Simulation summary

Task: estimate the DD-PBE0 on HSE06 geometries result for the Pt_{Al} defect in w-aluminum nitride (charge 0, spin 3/2, about C3v symmetry, nucleus: N with 3 Al at 1.87 Å and 1 Pt at 2.10 Å, 2.1 Å from the atom with the most spin).
Answer: isotropic part of the nitrogen-14 hyperfine tensor 6.92 MHz, ¹⁴N anisotropic hyperfine constant b (A∥ = a + 2b) 2.89 MHz, CQ(¹⁴N) 2.50 MHz and atomic spin population (Voronoi partitioning) 0.263 electrons

Q: What does HSE06 give for Li_{Ga}-Hᵢ in wurtzite gallium(III) nitride (P6₃mc) (charge 0, spin 1/2, about Cs symmetry, nucleus: N with 4 Ga at 1.94 to 1.96 Å, 3.0 Å from the atom with the most spin, mean of 2 alike)?
A: The isotropic part of the nitrogen-14 hyperfine tensor is 3.74 MHz, the ¹⁴N anisotropic hyperfine constant b (A∥ = a + 2b) is 2.82 MHz, the CQ(¹⁴N) is 0.28 MHz, the EFG asymmetry parameter η is 0.31, the atomic spin population (Voronoi partitioning) is 0.050 electrons and the site-projected net spin of s character (PAW sphere) is 0.002 electrons.